Ti5Ge (space group Cmmm) by TPSS → average DOS within approximately ±0.2 eV of the Fermi level 1.109 states/eV per atom